r2SCAN+rVV10 predicts that hexagonal BiNi2Te [P-6m2] (remark: with most of the surface rearranged) has an elongation of the equilibrium crystal shape of 1, an ECS flatness of 1.36, a mean specific surface energy of the Wulff polyhedron of 0.763 J m-2, a 5 nm particle formation energy of 0.004 eV/atom and a particle sphericity from the Wulff construction of 0.95.